First-principles data

Calculations on BaAg₈Te₆ (R3̄) with r²SCAN+rVV10 yield a 5p orbital population per Te atom (occupied states) of 4.7 and an occupied Te 5p band centre relative to EF of -2.19 eV. With r2SCAN, we obtain for LaY₂Cu₂Al₇ (R3̄m) a 5d orbital population per La atom (occupied states) of 2.4, an occupied La 5d band centre relative to EF of -2.29 eV, a 4f orbital population per La atom (occupied states) of 0.2, an occupied La 4f band centre relative to EF of -1.81 eV, a 4d orbital population per Y atom (occupied states) of 2.2 and an occupied Y 4d band centre relative to EF of -1.79 eV.